First-principles data

1. SrSn3I8 (space group R-3m): r2SCAN+rVV10 me* 0.44 m₀
2. Pb₂MnO₂Cl₂ (space group C2/m): r2SCAN+U+rVV10 me* 0.48 m₀
3. ordered Na₀.₆Li₀.₄I₀.₆Br₀.₄ (space group I4/mmm): r2SCAN+rVV10 me* 0.33 m₀
4. K₄La₃PuTe₈ (space group R-3m): r2SCAN+rVV10 me* 11.00 m₀
5. KYMo₂O₈ (space group P-3m1): r²SCAN me* 1.80 m₀
6. KLaPaS₄ (space group Imma): r2SCAN+rVV10 me* 1.70 m₀
7. C36H28N2NiO2 (space group P-1): r2SCAN+rVV10 me* 6.10 m₀
8. Li4GdSbO6 (space group C2): r²SCAN me* 0.52 m₀